In3BiO6 (No. 146) by PBEsol -> lowest ω_opt(Γ) (< 0 if imaginary) 106.7 cm⁻¹, ε_∞ (isotropic average) 5.683, static refractive index n(0) averaged over directions 2.384, extraordinary minus ordinary refractive index -0.091
high quartz (SiO2) by PBEsol -> volumetric mass density 2.400 g/cm³, ⟨d_NN⟩ 1.617 Å, unit cell dimension a 5.086 Å, lattice constant c 5.567 Å, closest interatomic contact involving silicon 1.617 Å [experiment: density = 2.53 g/cm³ (β-quartz), a = 4.997, c = 5.458 Å (β-quartz, high-temperature phase, listed with 575 C)]
ordered HgTe0.75Se0.25 (No. 215) by PBE0 -> computed E_gap 0.00 eV
Zn3SnO4 (No. 156) by PBE (remark: doubtful: it includes the strain energy of another functional's geometry) -> formation energy from the elements -1.38 eV/atom